DFT results

Task: estimate the PBEsol result for TlGaTeSe (Ima2).
Answer: ρ_calc 7.252 g cm⁻³, mean NN distance 2.704 angstrom, cell length a 6.553 angstrom, unit-cell parameter b 8.214 angstrom, c-axis lattice parameter 8.179 angstrom and average distance from Te to its 2 nearest neighbors 2.646 angstrom

Q: What does PBE give for the (10-10) surface of PtBi2 (P31m, trigonal) (d_slab = 17.3 Å)?
A: The DOS near EF (about ±0.2 eV) is 0.538 states/eV per atom.

Q: What does PBEsol give for ordered Ga0.5Al0.5As (Cm, monoclinic)?
A: The atomic volume is 23 Å³/atom.

Task: estimate the SevenNet-l3i5 (machine-learned potential) result for Ga2AlAsSb2 (P3m1, trigonal).
Answer: modulus of rigidity (Hill average) 20.08 GPa, VRH-averaged elastic modulus E 52.00 GPa, stiffness matrix element C11 68.20 GPa, stiffness matrix element C12 27.25 GPa, stiffness matrix element C13 27.22 GPa and stiffness matrix element C33 81.45 GPa

Q: What does optB88-vdW give for Bi substituting for Se in beta-GaSe (P63/mmc) (under -0.8% of biaxial strain in the (0001) plane, 6.25% Bi) (remark: doubtful: the moment doesn't fit the electron count, so bands are partly filled on this k-mesh)?
A: The M_tot per cell is 0.555 Bohr magnetons and the maximum local spin moment is 0.245 Bohr magnetons.

Task: estimate the SevenNet-l3i5 (machine-learned potential) result for a neutral Sc vacancy (site 1 of 3) in Sc5InN6 (P-3m1) (36-atom cell, from the pure elements).
Answer: defect formation enthalpy ΔHf 7.6 eV

Task: estimate the PBE result for the neutral O vacancy (site 6 of 6) in Mg2CdZn3O6 (Cm, monoclinic) (24-atom host supercell).
Answer: average nearest-neighbor outward relaxation at the defect site -0.045 angstrom and largest atomic shift in the host crystal 0.141 angstrom

Q: What does SevenNet-l3i5 (machine-learned potential) give for Sb3As5 (R3m, rhombohedral)?
A: The bulk modulus is 33 GPa.